DFT results

crystal  case  functional  remark  result
NH₂ on 1 ML CH₃-capped Si(111) (one CH₃ atop each top Si)  undissociated, 0.87 molecules/nm²  RPBE-D3//r²SCAN+rVV10  not checked against measurements; at best metastable, as a reacted form is lower in r2SCAN+rVV10; a bond of the surface opens  adsorption energy (negative if bound) -0.11 eV
gaseous RhCp(NMe3)  name: (cyclopentadienyl)(trimethylamine)rhodium  ωB97X-D3(BJ)  -  minimum Rh–C distance between central atom and ligand 2.217 Å; longest Rh–C distance from the central atom to a ligand 2.333 Å; Rh–N interatomic distance 2.201 Å; cyclopentadienyl–rhodium–nitrogen angle 145 deg
bare Mo(110)  reaction MoCl5 → MoCl4* + Cl* at a full inhibitor layer of butanoic acid (bound by nPrCOOH → C4H7O* + O* + ½ H2; 3.9 per nm²), less one molecule per cell,, 1.54 nm² cell  optB88-vdW//r²SCAN+rVV10  not checked against measurements; other bonds change too  E_TS relative to the separated reactants -2.65 eV; adsorbed-product state energy with respect to the isolated reactants -3.33 eV
the gas-phase dissociative electron attachment e⁻ + ZrCpBr3 → ZrCpBr2 + Br⁻  -  PBE0-D3(BJ)//ωB97X-D3(BJ)  not checked against measurements  thermodynamic threshold energy at 0 K 0.76 eV